When a Zn atom (neighbours O at 1.93, 1.94 and 2.13 Å; H at 1.68 Å; nearest metal Ga at 2.98 Å; 1.68 Å from the defect) at an O vacancy holding one H (charge +1; as H on metal; the missing O was bonded to 2 In, 1 Ga and 1 Zn; nearest metals In at 2.0 Å, Zn at 2.1 Å, In at 2.4 Å, Ga at 3.0 Å and Ga at 3.3 Å) in amorphous In-Ga-Zn oxide (In:Ga:Zn = 1:3:2) is calculated with r²SCAN (remark: not checked against measurements; a learned potential made the glass; without the cell's charged background, about 0.2 eV higher per unit of positive charge; with the core hole its sign may differ), the initial-state Zn 1s core-level binding energy shift relative to the Zn average in the defect-free film is 0.74 eV and the initial-state contribution to the Zn 1s binding energy shift, referenced to the same atom with no defect present is 0.60 eV.

When a Zn atom (with a share of the trapped electrons; neighbours O at 1.98, 2.00 and 2.04 Å; nearest metal In at 2.58 Å; 2.99 Å from the defect) at interstitial H (charge -1; as a hydroxyl; nearest metals In at 2.5 Å, In at 2.6 Å, In at 2.6 Å, Ga at 2.7 Å and Zn at 3.0 Å) in amorphous In-Ga-Zn oxide (In:Ga:Zn = 5:1:3) is calculated with r²SCAN (remark: not checked against measurements; a learned potential made the glass; it may ionize in a larger cell; metals trap two of the electrons, and in HSE06 such forms are almost never as stable as charge +1; without the cell's charged background, about 0.2 eV higher per unit of positive charge; with the core hole its sign may differ), the initial-state Zn 1s core-level binding energy shift relative to the Zn average in the defect-free film is 0.81 eV and the initial-state contribution to the Zn 1s binding energy shift, referenced to the same atom with no defect present is 0.43 eV.

We ran r²SCAN on a Zn atom (bonded to 4 O and 1 H; to 4 O without the defect; 1.73 Å from the defect) at an O vacancy holding one H (charge -1; as H on metal; the missing O was bonded to 1 In, 1 Ga and 1 Zn; nearest metals Zn at 1.7 Å, In at 2.0 Å, Ga at 2.6 Å, Ga at 3.4 Å and Ga at 3.6 Å) in a-InGaZnO4 model prepared by cooling at 3 K/ps (remark: not checked against measurements; a learned potential made the glass; metals trap two of the electrons, and in HSE06 such forms are almost never as stable as charge +1; without the cell's charged background, about 0.2 eV higher per unit of positive charge; with the core hole its sign may differ) and found that its initial-state Zn 1s core-level binding energy shift relative to the Zn average in the defect-free film is 0.03 eV and its initial-state contribution to the Zn 1s binding energy shift, referenced to the same atom with no defect present is 0.28 eV.

We ran r²SCAN on a Zn atom (bonded to 4 O and 1 H; to 5 O without the defect; 1.97 Å from the defect) at an O vacancy holding one H (charge +1; as H on metal; the missing O was bonded to 1 In and 3 Zn; nearest metals Zn at 1.7 Å, In at 1.9 Å, Zn at 2.2 Å, Zn at 2.7 Å and In at 3.3 Å) in amorphous In-Zn oxide (In:Zn = 1:2) (remark: not checked against measurements; a learned potential made the glass; without the cell's charged background, about 0.2 eV higher per unit of positive charge; with the core hole its sign may differ) and found that its initial-state Zn 1s core-level binding energy shift relative to the Zn average in the defect-free film is 0.53 eV and its initial-state contribution to the Zn 1s binding energy shift, referenced to the same atom with no defect present is 0.38 eV.

We ran r²SCAN on a Zn atom (bonded to 4 O; 3.83 Å from the defect) at an O vacancy (charge 0; the missing O was bonded to 4 Zn; nearest metals Zn at 1.6 Å, Zn at 1.8 Å, Zn at 1.8 Å, Zn at 2.2 Å and Zn at 2.7 Å) in amorphous indium zinc oxide with an atomic In:Zn ratio of 1:5 (remark: not checked against measurements; a learned potential made the glass; it may ionize in a larger cell; with the core hole its sign may differ) and found that its initial-state Zn 1s core-level binding energy shift relative to the Zn average in the defect-free film is 0.06 eV and its initial-state contribution to the Zn 1s binding energy shift, referenced to the same atom with no defect present is 0.10 eV.

When a Zn atom (neighbours O at 2.00, 2.01, 2.03, 2.08 and 2.31 Å; nearest metal Zn at 2.88 Å) in amorphous InGaZnO_x (In/Ga/Zn molar ratio 1/4/1) (defect-free, quenched sample 3) is calculated with r²SCAN (remark: not checked against measurements; a learned potential made the glass), the initial-state Zn 1s core-level binding energy shift relative to the Zn average in the defect-free film is 0.04 eV.

We ran r²SCAN on a Zn atom (bonded to 3 O; to 4 O without the defect; 2.56 Å from the defect) at interstitial H (charge +1; as a hydroxyl; nearest metals In at 2.6 Å, Zn at 2.6 Å, In at 2.6 Å, In at 2.7 Å and In at 3.2 Å) in amorphous In-Zn oxide (In:Zn = 1:1) (remark: not checked against measurements; a learned potential made the glass; without the cell's charged background, about 0.2 eV higher per unit of positive charge; with the core hole its sign may differ) and found that its initial-state Zn 1s core-level binding energy shift relative to the Zn average in the defect-free film is 0.49 eV and its initial-state contribution to the Zn 1s binding energy shift, referenced to the same atom with no defect present is 0.29 eV.

We ran r²SCAN on a Zn atom (bonded to 4 O; 3.45 Å from the defect) at an O vacancy holding one H (charge +1; as H on metal; the missing O was bonded to 3 In; nearest metals In at 2.1 Å, In at 2.3 Å, In at 2.5 Å, Zn at 3.4 Å and In at 3.5 Å) in amorphous InGaZnO_x (In/Ga/Zn molar ratio 5/1/6) (remark: not checked against measurements; a learned potential made the glass; without the cell's charged background, about 0.2 eV higher per unit of positive charge; with the core hole its sign may differ) and found that its initial-state Zn 1s core-level binding energy shift relative to the Zn average in the defect-free film is -0.10 eV and its initial-state contribution to the Zn 1s binding energy shift, referenced to the same atom with no defect present is 0.08 eV.

When a Zn atom (bonded to 4 O; 1.97 Å from the defect) at an O vacancy (charge 0; the missing O was bonded to 1 In and 2 Zn; nearest metals Zn at 1.9 Å, Zn at 2.0 Å, Ga at 2.7 Å, In at 2.7 Å and Zn at 3.5 Å) in amorphous InGaZnO_x (In/Ga/Zn molar ratio 1/1/2) is calculated with r²SCAN (remark: not checked against measurements; a learned potential made the glass; with the core hole its sign may differ), the initial-state Zn 1s core-level binding energy shift relative to the Zn average in the defect-free film is 0.25 eV and the initial-state contribution to the Zn 1s binding energy shift, referenced to the same atom with no defect present is 0.18 eV.

When a Zn atom (bonded to 4 O; to 5 O without the defect; 2.51 Å from the defect) at an O vacancy holding two H (charge +2; as one H on metal and a hydroxyl; the missing O was bonded to 2 In and 2 Zn; nearest metals In at 2.1 Å, In at 2.2 Å, Zn at 2.6 Å, Zn at 3.1 Å and Zn at 3.2 Å) in amorphous In-Ga-Zn oxide (In:Ga:Zn = 2:1:3) is calculated with r²SCAN (remark: not checked against measurements; a learned potential made the glass; without the cell's charged background, about 0.2 eV higher per unit of positive charge; with the core hole its sign may differ), the initial-state Zn 1s core-level binding energy shift relative to the Zn average in the defect-free film is 0.51 eV and the initial-state contribution to the Zn 1s binding energy shift, referenced to the same atom with no defect present is 0.49 eV.

When a Zn atom (bonded to 4 O; 3.71 Å from the defect) at an O vacancy (charge 0; the missing O was bonded to 2 Ga and 1 Zn; nearest metals Ga at 1.3 Å, Ga at 1.5 Å, Zn at 2.6 Å, Zn at 3.1 Å and Zn at 3.1 Å) in amorphous Ga-Zn oxide (Ga:Zn = 1:5) is calculated with r²SCAN (remark: not checked against measurements; a learned potential made the glass; with the core hole its sign may differ), the initial-state Zn 1s core-level binding energy shift relative to the Zn average in the defect-free film is 0.06 eV and the initial-state contribution to the Zn 1s binding energy shift, referenced to the same atom with no defect present is -0.04 eV.

When a Zn atom (bonded to 4 O; to 5 O without the defect; 2.40 Å from the defect) at an O vacancy (charge +2; the missing O was bonded to 1 In and 3 Zn; nearest metals Zn at 1.9 Å, Zn at 2.4 Å, Zn at 2.4 Å, In at 2.6 Å and Zn at 3.1 Å) in amorphous In-Ga-Zn oxide (In:Ga:Zn = 2:1:2) is calculated with r²SCAN (remark: not checked against measurements; a learned potential made the glass; without the cell's charged background, about 0.2 eV higher per unit of positive charge; with the core hole its sign may differ), the initial-state Zn 1s core-level binding energy shift relative to the Zn average in the defect-free film is 0.31 eV and the initial-state contribution to the Zn 1s binding energy shift, referenced to the same atom with no defect present is 0.54 eV.

We ran r²SCAN on a Zn atom (bonded to 4 O; 3.38 Å from the defect) at an O vacancy holding two H (charge +2; as one H on metal and a hydroxyl; the missing O was bonded to 4 Zn; nearest metals Zn at 1.8 Å, Zn at 1.9 Å, Zn at 2.1 Å, Zn at 2.4 Å and Zn at 3.4 Å) in amorphous Ga-Zn oxide (Ga:Zn = 1:2) (remark: not checked against measurements; a learned potential made the glass; without the cell's charged background, about 0.2 eV higher per unit of positive charge; with the core hole its sign may differ) and found that its initial-state Zn 1s core-level binding energy shift relative to the Zn average in the defect-free film is -0.18 eV and its initial-state contribution to the Zn 1s binding energy shift, referenced to the same atom with no defect present is -0.17 eV.

We ran r²SCAN on a Zn atom (bonded to 4 O; 3.85 Å from the defect) at an O vacancy (charge +2; the missing O was bonded to 2 Ga and 1 Zn; nearest metals Zn at 1.9 Å, Ga at 2.5 Å, Ga at 2.8 Å, Ga at 2.8 Å and Ga at 3.2 Å) in amorphous gallium zinc oxide with an atomic Ga:Zn ratio of 2:1 (remark: not checked against measurements; a learned potential made the glass; without the cell's charged background, about 0.2 eV higher per unit of positive charge; with the core hole its sign may differ) and found that its initial-state Zn 1s core-level binding energy shift relative to the Zn average in the defect-free film is 0.38 eV and its initial-state contribution to the Zn 1s binding energy shift, referenced to the same atom with no defect present is 0.23 eV.

When a Zn atom (bonded to 4 O; to 5 O without the defect; 3.19 Å from the defect) at interstitial H (charge -1; as H on metal; nearest metals In at 1.8 Å, In at 1.9 Å, Zn at 2.7 Å, Zn at 3.0 Å and In at 3.2 Å) in amorphous InGaZnO_x (In/Ga/Zn molar ratio 2/1/1) is calculated with r²SCAN (remark: not checked against measurements; a learned potential made the glass; usually not the lowest form at this charge; without the cell's charged background, about 0.2 eV higher per unit of positive charge; with the core hole its sign may differ), the initial-state Zn 1s core-level binding energy shift relative to the Zn average in the defect-free film is -0.20 eV and the initial-state contribution to the Zn 1s binding energy shift, referenced to the same atom with no defect present is 0.21 eV.

When a Zn atom (bonded to 4 O; 3.62 Å from the defect) at an O vacancy (charge +2; the missing O was bonded to 3 In; nearest metals In at 2.0 Å, In at 2.3 Å, Zn at 3.3 Å, In at 3.3 Å and In at 3.6 Å) in amorphous indium zinc oxide with an atomic In:Zn ratio of 2:1 is calculated with r²SCAN (remark: not checked against measurements; a learned potential made the glass; the structure isn't a minimum in HSE06; includes a lasting rearrangement of the glass; without the cell's charged background, about 0.2 eV higher per unit of positive charge; with the core hole its sign may differ), the initial-state Zn 1s core-level binding energy shift relative to the Zn average in the defect-free film is -0.01 eV and the initial-state contribution to the Zn 1s binding energy shift, referenced to the same atom with no defect present is -0.32 eV.